## Ba3PaV2O9 in Cm
r²SCAN+U results
net magnetic moment: 0.20 μB per atom

## Sr2CaPd4As3 in P-4m2
r²SCAN results
plasma frequency: 2.81 eV
rms Fermi velocity: 3.76 ×10⁵ m/s
resistivity times mean free path: 24.5 ×10⁻¹⁶ Ω m²
lowest plasma frequency: 2.76 eV
highest plasma frequency: 2.84 eV
resistivity times mean free path along best axis: 21.8 ×10⁻¹⁶ Ω m²

## LaCrFeP2 in I-4m2
r²SCAN results
states at the Fermi level per eV per atom of its element (La 5d): 0.23
states at the Fermi level per eV per atom of its element (La 4f): 0.063
states at the Fermi level per eV per atom of its element (Cr 3d): 0.42
states at the Fermi level per eV per atom of its element (Fe 3d): 0.34
states at the Fermi level per eV per atom of its element (P 3p): 0.11

## C6H6N9Na3O3 (sodium tricyanomelaminate trihydrate) in P-62c
r²SCAN+rVV10 results
energy above hull: 117 meV/atom
cohesive energy: 4.80 eV/atom
density: 1.86 g/cm³

## CrAl2 in Cmcm
r²SCAN results
states at the Fermi level: 0.29 per eV per atom

## La2Ag3Al in Cm
r²SCAN results
unscreened plasma energy of free electrons: 2.83 eV
least unscreened plasma energy over polarisations: 2.35 eV
lowest plasmon: 11.06 eV
plasmonic quality −ε1/ε2 at 633 nm: 0.50
sunlight absorbed by an opaque piece: 37 %
daylight through a 10 nm film: 34 %

## MgNi2PdN in P4/mmm
r²SCAN results
interband ε2 (0.5 eV): 24
interband ε2 (0.75 eV): 23
interband ε2 (1 eV): 23
interband ε2 (1.25 eV): 19
interband ε2 (1.5 eV): 26
interband ε2 (2 eV): 14

## MgAg8Au2 in C2/m
r²SCAN results
plasma frequency: 7.37 eV
rms Fermi velocity: 11.7 ×10⁵ m/s
resistivity times mean free path: 11.1 ×10⁻¹⁶ Ω m²
lowest plasma frequency: 7.26 eV
highest plasma frequency: 7.51 eV
resistivity times mean free path along best axis: 10.8 ×10⁻¹⁶ Ω m²